Compound & Symmetry & Case & Functional & Remark & Result & measured \\
\hline
CaInSn & P6$_{3}$/mmc & at 0.5 gigapascals & PBEsol & doubtful & average DOS within approximately ±0.2 eV of the Fermi level 0.342 states/eV per atom & - \\
Mg3ErTe4 & Cmmm & - & PET-OMat-S (machine-learned potential) & - & lowest optical-branch frequency at the BZ center (negative for an imaginary mode) 40.46 cm^-1 & - \\
SnC & R-3m & same cell size and shape as GeC & r²SCAN & - & average DOS within approximately ±0.2 eV of the Fermi level 0.112 states/eV per atom & - \\
MnRu$_{2}$PdCo$_{2}$ & P4mm & - & rVV10 & not the ground state & average DOS within approximately ±0.2 eV of the Fermi level 1.397 states/eV per atom; degree of spin polarisation around E$_{F}$ -3.32 %; isotropic shear modulus μ (Hill approximation) 91.51 GPa; Young's modulus (Voigt–Reuss–Hill average) 233.6 GPa; elastic tensor component C$_{11}$ 294.4 GPa; elastic tensor component C$_{12}$ 53.62 GPa & - \\
IrRu$_{5}$ & Cmmm & - & r²SCAN & - & average DOS within approximately ±0.2 eV of the Fermi level 0.965 states/eV per atom & - \\
Rb$_{2}$InGaAs$_{2}$O & Cm & at 4 gigapascals & PBEsol & - & effective mass of electrons 0.27 mₑ & - \\
TaCu$_{6}$Al$_{5}$ & Cmmm & - & optB86b-vdW & - & calculated VBM–CBM gap 0.00 eV & - \\
NbMo$_{2}$Ni & R-3m & - & r²SCAN & - & enthalpy of formation 0.33 eV per atom & - \\
YAlO3 & Pnma & +1% biaxial strain in the (001) plane & HSE06+BSE & - & 589 nm refractive index with excitonic contributions included 2.026 & unstrained YAlO3 (Pnma): refractive index 1.95 \\
NbWMoSe$_{6}$ & P3m1 & - & PBEsol+SOC & - & average DOS within approximately ±0.2 eV of the Fermi level 0.323 states/eV per atom & - \\
ZrNb$_{2}$N & P4/nmm & - & PBEsol & - & elastic tensor component C$_{33}$ 339.1 GPa; elastic tensor component C$_{44}$ 56.45 GPa; ν$_{VRH}$ 0.343; longitudinal sound velocity v$_{l}$ (polycrystalline) 6.114 km s⁻¹; transverse elastic wave velocity in the polycrystal 2.993 km s⁻¹; θ$_{D}$^el 405.8 K & - \\
LiAlS$_{2}$ & I-42d & - & HSE06 & - & calculated E$_{g}$^dir 4.602 eV & - \\
CoPtSe$_{4}$ & C2/m & - & HSE06 & doubtful: it includes the strain energy of another functional's geometry & energy relative to the ordered P2/m structure 0.763 meV atom⁻¹ & - \\
AgHgSI & Pmma & (001)-plane biaxial strain: +2.4%, cell clamped out of plane & LDA & - & calculated E$_{g}$^dir 1.101 eV & - \\
Ta$_{12}$CoRh$_{3}$ & Fm-3 & - & PET-OMat-S (machine-learned potential) & - & lowest optical-branch frequency at the BZ center (negative for an imaginary mode) 80.53 cm^-1 & - \\
HfZr$_{2}$NbS$_{8}$ & I4/mmm & - & PBEsol & - & V/N 19.1 A^3/atom & - \\
CaY$_{3}$Al$_{8}$ & R3m & (0001) plane strained biaxially by -2% & PBEsol & - & V/N 19.5 A^3/atom & - \\
Mg$_{2}$Pt$_{3}$Si & R-3m & - & MS-PBEl & - & V/N 15.9 A^3/atom & - \\
MnFeGe & Pmmn & (001)-plane biaxial strain: +2.4%, cell clamped out of plane & LDA & - & magnetic moment per atom 1.54 μB per atom & - \\
BaLaAlO4 & I4mm & - & PBEsol & - & elastic tensor component C$_{33}$ 234.1 GPa; elastic tensor component C$_{44}$ 63.12 GPa; ν$_{VRH}$ 0.291; longitudinal sound velocity v$_{l}$ (polycrystalline) 6.093 km s⁻¹; transverse elastic wave velocity in the polycrystal 3.308 km s⁻¹; θ$_{D}$^el 463.6 K & - \\
Pt$_{3}$Ni$_{3}$Mg$_{2}$ & Pmmm & same cell size and shape as Pt$_{3}$Ni$_{3}$Zn$_{2}$ & PBEsol & - & longitudinal sound velocity v$_{l}$ (polycrystalline) 5.064 km s⁻¹; transverse elastic wave velocity in the polycrystal 2.610 km s⁻¹; θ$_{D}$^el 371.7 K & - \\
Nb$_{5}$Fe$_{4}$Au & P4/mmm & - & r²SCAN & doubtful & enthalpy of formation 0.04 eV per atom & - \\
Ta$_{2}$GeSeTe & P3m1 & - & vdW-DF-cx & - & enthalpy of formation -0.30 eV per atom & - \\
In$_{4}$AlN$_{3}$Sb$_{2}$ & Cm & - & HSE06 & - & calculated VBM–CBM gap 0.00 eV & - \\